DFT results

We ran r²SCAN on AsRuV (space group F-43m) and found that its electronic contribution to the dielectric constant is 25.45, its frequency of the lowest-lying optical mode is 217 cm^-1, its highest phonon frequency at Γ with the non-analytical term correction is 337 cm^-1, its maximum refractive index n over all polarization directions is 5.04 and its mean Born dynamical charge on Ru is -7.61 e.
We ran r²SCAN on AsHMgSr (space group P3m1) and found that its electronic contribution to the dielectric constant is 6.91, its lowest optical phonon frequency at Γ is 99 cm^-1, its highest phonon frequency at Γ with the non-analytical term correction is 1109 cm^-1 and its average frequency of the IR-active modes is 123 cm^-1.
We ran r²SCAN on potassium borohydride (space group F-43m) and found that its electronic contribution to the dielectric constant is 2.06, its lowest optical phonon frequency at Γ is 198 cm^-1 and its highest phonon frequency at Γ with the non-analytical term correction is 2397 cm^-1.
When O9PVZr2 (space group C2/m) is calculated with r²SCAN, the electronic contribution to the dielectric constant is 3.80, the frequency of the lowest-lying optical mode is -58 cm^-1, the highest phonon frequency at Γ with the non-analytical term correction is 1196 cm^-1, the maximum refractive index n over all polarization directions is 2.03 and the maximum principal-axis Born charge Z* for Zr is 7.54 e.